Simulation summary

SCAN gives Sc6As2PSe3 (space group C2/m, No. 12) (remark: doubtful: it includes the strain energy of another functional's geometry) an energy of mixing ΔE_mix (reference states: Sc2AsSe and Sc2PSe, both in space group P4/mmm) of -1.241 meV/atom.